Calculated properties

- amorphous In-Zn-O with In:Zn = 2:1, O atom (neighbours In at 2.11 Å (which has 5 O), In at 2.14 Å (5 O), In at 2.16 Å (6 O), Zn at 2.39 Å (5 O)), undefected host, quenched structure no. 7, broadening width 1 eV, energies corrected to reproduce the experimental peak in ZnO: LAK with a full core hole on r2SCAN geometries (remark: such values missed their lab check; a learned potential made the glass) oxygen K-edge XAS onset (0.25 Mb cross-section threshold) 531.33 eV, O K-edge absorption centroid position in the 528–548 eV window 538.28 eV, X-ray absorption peak energy E_p (O K edge, 1st of 3 peaks) 533.1 eV, energy of the 2nd of 3 maxima in the oxygen K-edge X-ray absorption spectrum 537.2 eV, photon energy at the 3rd of 3 O K-edge absorption maxima 539.9 eV
- gas-phase dissociation InMe2(iPr-amd)⁻ (rearranged) → InMe(iPr-amd)⁻ + CH3, iPr-amd: N,N'-diisopropylacetamidinato: ωB97M-V//ωB97X-D3(BJ) (remark: not checked against measurements; the ion is at best metastable) dissociation energy at 0 K 1.42 eV
- C dangling bond (backed by three Si, a C adatom over a second-layer C) with added Cl near the interface of SiO2 on the polar faces of 4H-SiC, in a-SiO₂ 0.4 Å from interface 1, the Si-face 4H-SiC(0001)/a-SiO₂ interface: r2SCAN (remark: one site in one model; the site was built around H, so may be tight; a lower structure may be missing; the passivant also bonds to other atoms; the defect moves or rebonds away from this site; not checked against measurements) Cl binding energy E_b (vs. free atom, positive = bound, E_F at the 4H-SiC VBM) 2.02 eV
- MoS2, recoiling Mo atom, 2H polytype, bonded to 6 S, 150-atom cell at 0 K, at r2SCAN+rVV10's lattice, kicked about 3° off [0001], 48° from pointing at a bonded neighbour, on a line that passes 0.2 Å from the S atom 4.7 Å ahead, one trajectory after a recoil of 15.7 eV: r2SCAN molecular dynamics distance between the recoiling atom and its original site 7.09 fs into the recoil 0.39 Å, distance between the recoiling atom and its original site 9.24 fs into the recoil 0.50 Å, distance between the recoiling atom and its original site 13.87 fs into the recoil 0.72 Å, distance between the recoiling atom and its original site 22.34 fs into the recoil 1.04 Å, distance between the recoiling atom and its original site 32.88 fs into the recoil 1.33 Å, distance between the recoiling atom and its original site 44.96 fs into the recoil 1.61 Å
- Al₃Hf (I4/mmm, No. 139), free-standing 1.15 nm diameter [100] nanowire, D0₂₂ structure, 24 atoms per repeat, Al₁₈Hf₆, 300 K, current along the wire axis: r2SCAN (remark: not checked against measurements; partly reconstructed from the ideal cut) Sharvin conductance at a Fermi-level offset of -0.2 eV 3.20 G₀, Sharvin conductance at a Fermi-level offset of -0.1 eV 4.01 G₀, Sharvin conductance at a Fermi-level offset of +0.1 eV 6.14 G₀, Sharvin conductance at a Fermi-level offset of +0.2 eV 4.70 G₀
- gaseous BCl2(OtBu), name: (tert-butoxy)dichloroborane: G0W0@ωB97X-D3(BJ)//ωB97X-D3(BJ) negative of the energy of occupied level 1 relative to vacuum, counted from the highest, degenerate levels grouped 11.2 eV, negative of the energy of occupied level 2 relative to vacuum, counted from the highest, degenerate levels grouped 11.4 eV, negative of the energy of occupied level 3 relative to vacuum, counted from the highest, degenerate levels grouped 11.8 eV, negative of the energy of occupied level 4 relative to vacuum, counted from the highest, degenerate levels grouped 11.9 eV, negative of the energy of occupied level 5 relative to vacuum, counted from the highest, degenerate levels grouped 12.3 eV, negative of the energy of occupied level 6 relative to vacuum, counted from the highest, degenerate levels grouped 12.8 eV
- surface reaction MoI₂* + H* → MoI* + HI* on an Mo/Si-terminated tetragonal MoSi₂(110) slab: RPBE//rev-vdW-DF2 (remark: a lower path, on which other bonds change too, may exist) transition-state energy relative to the separately adsorbed reactants 1.97 eV
- clean Ta(110) surface, O atom (bonded to 3 Ta of the surface; one of 3 alike) of reacted O3 (split into 3 × O (on Ta)), surface coverage 0.81 nm⁻²: r2SCAN+rVV10 (remark: other products may be lower) d_min(O_ads–Ta_surf) 2.01 Å, d_max(O–Ta) to the surface 2.06 Å, vertical distance above the highest heavy atom of the adsorbate-free surface 1.1 Å
- amorphous InGaZnO_x (In/Ga/Zn molar ratio 3/2/1), O atom (bonded to 1 In, 1 Ga and 1 Zn at 1.79 to 2.06 Å), defect-free, melt-quenched sample 6: r2SCAN with semicore states (remark: such values missed their lab check; a learned potential made the glass; the sign means little, as η is near 1) ¹⁷O NMR quadrupolar coupling parameter C_Q -3.49 MHz
- Sr- and Ta-codoped o-HfO₂ (Pca2₁), Sr at 6.25% and Ta at 12.5% of the cation sublattice, zero stress, single Hf₂₆Ta₄Sr₂O₆₄ SQS, single domain, axis 1 ∥ long axis, axis 3 ∥ P (fluorite reference): HSE06 (remark: not checked against measurements) elastic constant C11 286 GPa, elastic constant C22 387 GPa, elastic constant C33 391 GPa, elastic constant C23 127 GPa, elastic constant C13 83 GPa, elastic constant C12 113 GPa
- ordered Ga₀.₇₅Al₀.₂₅P (P4̄3m, No. 215), Li at an interstitial site (Liᵢ), atomically ordered alloy: r2SCAN with HSE06 band edges (remark: a lower state may be missing) max. stable charge state q 1 e, lowest thermodynamically stable charge state 0.00 e
- initially bare 4H-SiC(11-20), after adsorbing 14.9 O per nm², 1.07 nm² cell: r2SCAN+rVV10 (remark: a lower structure may exist; a rebuilt layer, which a real surface needn't reach) number of back bonds broken in the simulation cell 24